DFT results

Calculations on Li17Mg5Pd7Ge7Te4 (space group R3m, No. 160) (substrate: InAs(111)) with r2SCAN+rVV10 yield a strain ε at the optimal simple lattice match with InAs(111) of 1.7 %, a lattice mismatch strain on InAs(111) (best symmetry-preserving match) of 1.7 %, an ε_misfit for the best simple lattice match to InAs(111) without symmetry breaking of 1.7 % and a MCIA on InAs(111) (mismatch ≤ 2%) of 16 Å².